Calculated properties

pristine molybdenum (110) substrate, F atom (bonded to Hf, and to Mo of the surface; one of 3 alike) of intact adsorbed HfF4, θ = 0.89 nm⁻²
functional: PBEsol ΔSCF on r²SCAN+rVV10 geometries
remark: not checked against measurements
F 1s core-electron binding energy shift (ΔCEBE) relative to F bound to Hf in an isolated HfF4 molecule once the adsorbate-free substrate's work function is added: -3.08 eV

hydroxylated α-Al2O3(0001) slab carrying 15.3 bridging OH groups per square nanometer of surface, F atom (in F5W; bonded to W; accepting an H bond from O; one of 4 alike) of the adsorbed product of the step O-H* + WF6 → O-WF5* + HF, θ = 0.73 nm⁻²
functional: HSE06 ΔSCF on r²SCAN+rVV10 geometries
remark: not checked against measurements; the product may have lower forms
F 1s BE shift (reference: F attached to W in WF6 vapor): -3.51 eV

α-cristobalite SiO2(101) with 4.9 Q³ silanols/nm², F atom (in ClF2; bonded to Cl; F-Cl 1.64 Å) of reacted ClF3 (split into ClF2HO (with OH from the slab, with no bond to the surface) and F (on Si)), θ = 0.61 nm⁻²
functional: r²SCAN ΔSCF on r²SCAN+rVV10 geometries
remark: not checked against measurements; other products may be lower; less sure, as electrons probably drifted into a level that the hole pulls down
F 1s XPS chemical shift from gas-phase ClF3 (reference averaged over its chemically distinct F atoms bonded to Cl): -0.76 eV
final-state (screening) part of the F 1s shift (relative to F bonded to Cl in gaseous ClF3, the mean over its unlike such atoms): -0.94 eV

HfO2(-111) (monoclinic, hydroxylated, 2.3 terminal OH nm⁻² + 2.3 bridging OH nm⁻²), F atom (bonded to Hf of the surface) of reacted ClF3 (split into ClF2 (on Hf) and F (on Hf)), θ = 0.76 nm⁻²
functional: PBEsol ΔSCF on r²SCAN+rVV10 geometries
remark: not checked against measurements; other products may be lower
F 1s XPS chemical shift from gas-phase ClF3 (reference averaged over its chemically distinct F atoms bonded to Cl): -4.16 eV

clean RuAl(110), F atom (bonded to Al and Ru of the surface; one of 2 alike) of reacted SF6 (split into F3S (on Ru), 2 × F (on Al and Ru) and F (on Al)), θ = 1.00 nm⁻²
functional: r²SCAN ΔSCF on r²SCAN+rVV10 geometries
remark: not checked against measurements; other products may be lower
F 1s core-electron binding energy shift (ΔCEBE) relative to F bound to S in an isolated SF6 molecule once the adsorbate-free substrate's work function is added: -6.19 eV
initial-state term of ΔE_B(F 1s) relative to F attached to S in SF6 gas, after adding the work function Φ of the adsorbate-free surface: -2.43 eV
final-state relaxation contribution to the F 1s chemical shift from fluorine bonded to sulfur in the free SF6 molecule, vacuum-referenced by adding the adsorbate-free surface's work function: -3.76 eV

clean NiAl(110), F atom (in F5W; bonded to W; one of 2 alike) of reacted WF6 (split into F5W (on Al and Ni) and F (on Al)), θ = 1.08 nm⁻²
functional: r²SCAN ΔSCF on r²SCAN+rVV10 geometries
remark: not checked against measurements; other products may be lower
F 1s core-electron binding energy shift (ΔCEBE) relative to F bound to W in an isolated WF6 molecule once the adsorbate-free substrate's work function is added: -4.11 eV
initial-state term of ΔE_B(F 1s) relative to F attached to W in WF6 gas, after adding the work function Φ of the adsorbate-free surface: -1.23 eV
final-state relaxation contribution to the F 1s chemical shift from fluorine bonded to tungsten in the free WF6 molecule, vacuum-referenced by adding the adsorbate-free surface's work function: -2.88 eV

bare W(110), F atom (in C4F3; bonded to C; one of 3 alike) of reacted hexafluorobutadiene (split into 3 × F (on W) and C4F3 (on W)), coverage 0.88 per nm²
functional: PBEsol ΔSCF on r²SCAN+rVV10 geometries
remark: not checked against measurements; other products may be lower
F 1s BE shift (adsorbate-free surface's work function added, ref. C-bound F in C4F6 gas, 1.31 Å from its non-H neighbor): -4.22 eV

pristine (001) facet of C54-type TiSi2, F atom (bonded to Si and Ti of the surface) of reacted WF6 (split into F4W (on Si and Ti), F (on Si and Ti) and F (on Ti)), θ = 0.64 nm⁻²
functional: PBEsol ΔSCF on r²SCAN+rVV10 geometries
remark: not checked against measurements; the thin slab distorts; the surface is metastable, as it has a lower form; other products may be lower
F 1s core-electron binding energy shift (ΔCEBE) relative to F bound to W in an isolated WF6 molecule once the adsorbate-free substrate's work function is added: -3.67 eV

unpassivated silicon (100) in the p(2×2) tilted-dimer structure, F atom (bonded to C; one of 3 alike) of intact adsorbed CF3COOH, θ = 0.85 nm⁻²
functional: HSE06 ΔSCF on r²SCAN+rVV10 geometries
remark: not checked against measurements; at best metastable, as a reacted form is lower
F 1s BE shift (reference: F attached to C in CF3COOH vapor): -1.85 eV

hydroxylated monoclinic ZrO2(-111) surface (4.5 bridging OH/nm²), F atom (bonded to Zr of the surface; accepting an H bond from O; one of 2 alike) of reacted ClF3 (split into ClF (on O) and 2 × F (on Zr)), θ = 0.75 nm⁻²
functional: HSE06 ΔSCF on r²SCAN+rVV10 geometries
remark: not checked against measurements; other products may be lower
F 1s XPS chemical shift from gas-phase ClF3 (reference averaged over its chemically distinct F atoms bonded to Cl): -4.58 eV

pristine (010) facet of Pnma NiSi (smallest lattice constant b), F atom (bonded to Si of the surface; one of 3 alike) of reacted ClF3 (split into Cl (on Si) and 3 × F (on Si)), θ = 0.89 nm⁻²
functional: RPBE ΔSCF on r²SCAN+rVV10 geometries
remark: not checked against measurements; the thin slab distorts; the surface is metastable, as it has a lower form; other products may be lower
ΔE_B(F 1s) vs. the mean for inequivalent Cl-bound F in ClF3(g) after adding the work function Φ of the adsorbate-free surface: -3.67 eV

OH-terminated amorphous InGaZnO4 (6.9 OH nm⁻²), F atom (in F6Mo; bonded to Mo, and to Zn of the surface) of reacted MoF6 (turned into F6MoO (with O from the slab, on In and Zn)), θ = 0.86 nm⁻²
functional: r²SCAN ΔSCF on r²SCAN+rVV10 geometries
remark: not checked against measurements; one small patch, and a learned potential made the glass; the surface is metastable, as it has a lower form; other products may be lower
F 1s BE shift (reference: F attached to Mo in MoF6 vapor): -3.24 eV
F 1s CLS in the initial-state approximation, relative to F bonded to Mo in isolated MoF6 molecules: -2.28 eV
final-state contribution to the F 1s core-level shift relative to F bonded to Mo in gas-phase MoF6: -0.96 eV

H/Ru(0001) (1 ML, fcc hollow), F atom (bonded to Ru of the surface) of adsorbed atomic F, θ = 0.99 nm⁻²
functional: r²SCAN ΔSCF on r²SCAN+rVV10 geometries
remark: not checked against measurements; at best metastable, as a reacted form is lower
F 1s core-electron binding energy shift (ΔCEBE) relative to F bound to H in an isolated HF molecule once the adsorbate-free substrate's work function is added: -7.94 eV
initial-state term of ΔE_B(F 1s) relative to F attached to H in HF gas, after adding the work function Φ of the adsorbate-free surface: -2.07 eV
final-state relaxation contribution to the F 1s chemical shift from fluorine bonded to hydrogen in the free HF molecule, vacuum-referenced by adding the adsorbate-free surface's work function: -5.87 eV

Ir(111) slab with a p(2×2) array of O adatoms in threefold fcc positions (¼ monolayer), F atom (bonded to C, and to Ir of the surface) of intact adsorbed hexafluorobutadiene, θ = 0.98 nm⁻²
functional: RPBE ΔSCF on r²SCAN+rVV10 geometries
remark: not checked against measurements; at best metastable, as a reacted form is lower; a bond of the surface opens
F 1s BE shift (adsorbate-free surface's work function added, ref. C-bound F in C4F6 gas, 1.31 Å from its non-H neighbor): -4.27 eV

pristine rhodium (111) substrate, F atom (in F5Mo; bonded to Mo, and to Rh of the surface; F-Mo 1.94 Å, F-surface Rh 2.27 Å; one of 2 alike) of the adsorbed product of the step MoF6 → MoF5* + F*, θ = 1.01 nm⁻²
functional: PBEsol ΔSCF on r²SCAN+rVV10 geometries
remark: not checked against measurements; the product may have lower forms
F 1s core-electron binding energy shift (ΔCEBE) relative to F bound to Mo in an isolated MoF6 molecule once the adsorbate-free substrate's work function is added: -3.96 eV

β-Si3N4(0001) with 6.0 NH2 and 6.0 NH per nm², F atom (bonded to Hf; accepting an H bond from N; one of 2 alike) of intact adsorbed HfF4, coverage 0.67 per nm²
functional: HSE06 ΔSCF on r²SCAN+rVV10 geometries
remark: not checked against measurements
F 1s BE shift (reference: F attached to Hf in HfF4 vapor): -3.87 eV

CaF2 in Fm-3m, O on F's site next to interstitial H, charge 0, atom: F with 4 Ca at 2.33 to 2.43 Å and 1 O at 2.69 Å, 2.3 Å from the defect
functional: PBEsol ΔSCF on r²SCAN geometries
remark: such values missed their lab check, which had only other elements
F 1s binding energy shift with respect to the pristine bulk: -0.17 eV

wurtzite GaN in P63mc, Al on Ga's site next to F on N's site, charge +2, atom: F with 1 Al at 1.88 Å and 3 Ga at 2.31 to 2.41 Å, part of the defect
functional: r²SCAN ΔSCF
remark: such values missed their lab check, which had only other elements
F 1s core-level shift with respect to F_N in the +2 charge state: 0.45 eV
initial-state contribution to the F 1s core-level shift relative to substitutional F on the N site in charge state +2: 0.12 eV
final-state relaxation contribution to the F 1s BE shift (reference: F on the N sublattice at charge +2): 0.33 eV

TaN(100) (cubic, clean, distorted), F atom (bonded to Ta of the surface; one of 2 alike) of reacted XeF2 (split into Xe (on Ta) and 2 × F (on Ta)), θ = 0.65 nm⁻²
functional: RPBE ΔSCF on r²SCAN+rVV10 geometries
remark: not checked against measurements; the thin slab distorts; the surface is metastable, as it has a lower form; the slab is probably too thin, so it may be 0.4 eV off; other products may be lower
F 1s core-electron binding energy shift (ΔCEBE) relative to F bound to Xe in an isolated XeF2 molecule once the adsorbate-free substrate's work function is added: -3.82 eV

pristine copper (111) substrate, F atom (bonded to C; F-C 1.36 Å; one of 4 alike) of intact adsorbed hexafluorobutadiene, θ = 1.14 nm⁻²
functional: RPBE ΔSCF on r²SCAN+rVV10 geometries
remark: not checked against measurements
F 1s BE shift (adsorbate-free surface's work function added, ref. C-bound F in C4F6 gas, 1.31 Å from its non-H neighbor): -4.11 eV

clean AlN(10-10), F atom (in F3Si; bonded to Si; one of 2 alike) of reacted SiF4 (split into F3Si (on Al and N) and F (on Al)), θ = 1.08 nm⁻²
functional: r²SCAN ΔSCF on r²SCAN+rVV10 geometries
remark: not checked against measurements; other products may be lower
F 1s BE shift (reference: F attached to Si in SiF4 vapor): -2.43 eV
F 1s CLS in the initial-state approximation, relative to F bonded to Si in isolated SiF4 molecules: -0.81 eV
final-state contribution to the F 1s core-level shift relative to F bonded to Si in gas-phase SiF4: -1.62 eV